DFT results

We ran HSE06-D3(BJ)//r²SCAN+rVV10 with a ωB97M-V cluster correction on the reaction O-AlEt2* + N2H4 → O-AlEt(NHNH2)* + C2H6 (co-reactant's ligand exchange; following O-H* + AlEt3 → O-AlEt2* + C2H6; the grafted Al is bonded to one O and one OH of the surface) on (101) face of α-cristobalite (SiO2) bearing 4.9 single silanols (≡Si–OH) per square nanometre (1.63 nm² cell) (remark: r2SCAN+rVV10 missed its lab check on barriers) and found that its activation energy from the adsorbed state is 1.00 eV, its ΔE‡ relative to separated reactants is -0.16 eV and its reverse barrier from the adsorbed products is 0.69 eV.
We ran r²SCAN+rVV10 on the etch step (*Ge)(*GeH)2Ge• + CF4(g) → (*Ge)(*GeH)2GeF + CF3(g) (the dangling bond taking F from CF4) on H-Ge(110) surface with each top Ge atom singly terminated (1.36 nm² cell) (remark: this method missed its lab check on barriers; semilocal DFT tends to lower or remove radicals' barriers) and found that its activation energy from the adsorbed state is 1.45 eV, its E(TS) − E(separated reactants) is 1.32 eV, its reverse barrier from the adsorbed products is 0.89 eV and its overall activation energy (maximum energy rise from any state to any later state, desorption included) is 1.45 eV.
When the etch step (*Ge)(*Si)(*SiH)Ge(OH) + H2O(g) → (*Ge)(*SiH)Ge(OH)2 + *SiH (H2O breaking the Ge-Si back bond) on Si0.5Ge0.5(100)-(2×1), with one H on each dimer atom (at the Ge that starts bonded to O at 1.81, Si at 2.40, Si at 2.48 and Ge at 2.45 Å, whose 2.40 Å bond breaks, 1.22 nm² cell) is calculated with HSE06-D3(BJ)//r²SCAN+rVV10 with a ωB97M-V cluster correction (remark: r2SCAN+rVV10 missed its lab check on barriers; one random arrangement of the alloy), the activation energy from the adsorbed state is 1.97 eV, the E(TS) − E(separated reactants) is 1.50 eV and the back-reaction barrier is 1.21 eV.
We ran r²SCAN+rVV10 on the reaction SiH(NMe2)3 → SiH(NMe2)2* + NMe2* (dissociative adsorption) on bare α-Al2O3(0001) (1.37 nm² cell) (remark: this method missed its lab check on barriers) and found that its activation energy from the adsorbed state is 0.55 eV and its ΔE‡ relative to separated reactants is -1.97 eV.